First-principles data

bare Rh(111), surface Rh atom (bonded to 9 Rh, and to O of the adsorbate; 0.1 Å above the adsorbate-free surface's top heavy atom; one of 3 alike) beside reacted N2O (split into N2 (on Rh) and O (on Rh)), coverage 1.01 per nm² | r²SCAN on r²SCAN+rVV10 geometries (remark: other products may be lower) | net Bader charge of the rhodium atom in the ground state 0.20 e | net Bader charge of the core-ionized rhodium atom, core-hole charge included 0.06 e | spread of initial-state Rh 3d5/2 binding-energy shifts over like sites (maximum minus minimum) 0.06 eV